Computed values

According to DFT-PBE, the (1 1 0) facet of V2CrFe intermetallic (P4/mmm, #123) (6.0 Å film) (remark: doubtful) has an electron work function of 4.7 eV.
At the DFT-PBEsol level, the sodium tantalum niobium oxide Na2TaNbO6 (R3, #146) (remark: doubtful) shows a directionally averaged hole effective mass (harmonic mean) of 3.359 m_0.